When an O atom (bonded to 2 In and 1 Ga; 2.64 Å from the defect) at an O vacancy (charge 0; the missing O was bonded to 2 In, 1 Ga and 1 Zn; nearest metals Ga at 1.6 Å, In at 1.9 Å, Zn at 2.0 Å, In at 2.3 Å and In at 3.6 Å) in amorphous InGaZnO4 cooled from the melt at 270 K/ps is calculated with r2SCAN meta-GGA (remark: such values missed their lab check; a learned potential made the glass), the C_Q (e²qQ/h) of ¹⁷O is 6.36 MHz and the quadrupolar asymmetry is 0.36. When an O atom (bonded to 3 In and 1 Zn; 2.63 Å from the defect) at interstitial H (charge -1; as H on metal; nearest metals In at 1.9 Å, In at 1.9 Å, Ga at 2.8 Å, Ga at 2.9 Å and In at 3.2 Å) in amorphous InGaZnO_x (In/Ga/Zn molar ratio 4/2/3) is calculated with HSE06 on r2SCAN geometries (remark: such values missed their lab check; a learned potential made the glass; usually not the lowest form at this charge), the C_Q (e²qQ/h) of ¹⁷O is -1.72 MHz.